DFT results

1. Al(111)/Tb(0001), fit 2: r²SCAN+rVV10 separation work 2.63 J m⁻², minimum interfacial distance 2.90 angstrom, work function of the film minus that of the substrate 0.722 eV
2. Ia-3 Gd2O3(110) on Cc Ga2Se3(010): r²SCAN+rVV10 separation work 1.39 J m⁻², minimum interfacial distance 1.84 angstrom, interface dipole potential step ΔV -2.29 eV
3. Mo(110)/Cu(110), fit 2: r²SCAN+rVV10 separation work 4.10 J m⁻², minimum interfacial distance 2.55 angstrom, work function of the film minus that of the substrate 0.278 eV
4. Ta3N5(110)/hexagonal GaN(11-20): r²SCAN+rVV10 separation work 1.66 J m⁻², minimum interfacial distance 1.93 angstrom, interface dipole potential step ΔV -0.503 eV
5. AlAs(110)/XeF4(10-2): r²SCAN+rVV10 separation work 6.50 J m⁻², minimum interfacial distance 1.62 angstrom, interface dipole potential step ΔV -3.95 eV
6. Na(110)/GeSb2Te4(0001): r²SCAN+rVV10 (remark: this method failed a lab check: work of separation) separation work 0.689 J m⁻²
7. HfS3(001)/SiO2(001) (P4_12_12), fit 2: r²SCAN+rVV10 separation work 0.560 J m⁻², minimum interfacial distance 1.95 angstrom, interface dipole potential step ΔV -2.31 eV
8. cubic C(100)/monoclinic BiVO4(11-1), fit 3: r²SCAN+rVV10 separation work 1.07 J m⁻², minimum interfacial distance 1.39 angstrom, interface dipole potential step ΔV 1.27 eV
9. SrCaSn(100)/CuGaS2(103): r²SCAN+rVV10 separation work 1.51 J m⁻², minimum interfacial distance 2.63 angstrom, interface dipole potential step ΔV -3.58 eV
10. CaP(10-10)/Ta3N5(001): r²SCAN+rVV10 separation work 2.10 J m⁻², minimum interfacial distance 2.37 angstrom, interface dipole potential step ΔV -0.0428 eV
11. Fd-3m Pd13Te3(111) on R-3m Bi(0001): r²SCAN+rVV10 separation work 2.05 J m⁻², minimum interfacial distance 2.68 angstrom, work function of the film minus that of the substrate 0.568 eV
12. Co2Si(101)/SrZn2P2(0001): r²SCAN+rVV10 (remark: this method failed a lab check: work of separation) separation work 2.28 J m⁻²
13. MgO(100)/AlSb(110): r²SCAN+rVV10 separation work 0.441 J m⁻², minimum interfacial distance 1.82 angstrom, interface dipole potential step ΔV -2.10 eV
14. cubic LaAlO3(110)/Cu2SnS3(010): r²SCAN+rVV10 separation work 1.38 J m⁻², minimum interfacial distance 2.17 angstrom, interface dipole potential step ΔV -1.26 eV
15. Ni(001) on BeAl2O4(100) (olivine structure): r²SCAN+rVV10 (remark: this method failed a lab check: a work of adhesion's change between two substrates) ideal work of separation (W_sep) 1.95 J m⁻², effective work of adhesion min(W_sep, 2γ_metal) 1.95 J m⁻², Young's contact angle 109 degrees
16. V3B2(100)/bcc W(110), fit 3: r²SCAN+rVV10 separation work 6.01 J m⁻², minimum interfacial distance 2.25 angstrom, work function of the film minus that of the substrate -0.692 eV
17. Zn2V2O7(110)/BaMoO4(101): r²SCAN+rVV10 separation work 0.657 J m⁻², minimum interfacial distance 1.95 angstrom, interface dipole potential step ΔV 2.04 eV
18. Ca3AsN(110)/ZrSiO4(100): r²SCAN+rVV10 separation work 1.02 J m⁻², minimum interfacial distance 2.37 angstrom, interface dipole potential step ΔV -1.10 eV
19. P-3m1 SrZn2P2(10-11) on P4mm BaTiO3(100): r²SCAN+rVV10 separation work 1.28 J m⁻², minimum interfacial distance 2.29 angstrom, interface dipole potential step ΔV -0.368 eV
20. TaC(100)/TiAl(001): r²SCAN+rVV10 separation work 4.12 J m⁻², minimum interfacial distance 2.12 angstrom, work function of the film minus that of the substrate -1.04 eV
21. GdNbO4(22-1)/Sb2Te3(0001), fit 2: r²SCAN+rVV10 separation work 0.385 J m⁻², minimum interfacial distance 2.83 angstrom, interface dipole potential step ΔV 0.284 eV
22. cubic GaN(110)/SrZrN2(10-14): r²SCAN+rVV10 separation work 1.54 J m⁻², minimum interfacial distance 1.82 angstrom, interface dipole potential step ΔV 2.15 eV
23. monoclinic Al2O3(100)/AgIn5Se8(001): r²SCAN+rVV10 separation work 0.361 J m⁻², minimum interfacial distance 2.49 angstrom, interface dipole potential step ΔV -0.122 eV
24. Fm-3m ThN(100) on Pnma ZrGe(010): r²SCAN+rVV10 separation work 2.12 J m⁻², minimum interfacial distance 2.64 angstrom, work function of the film minus that of the substrate -0.765 eV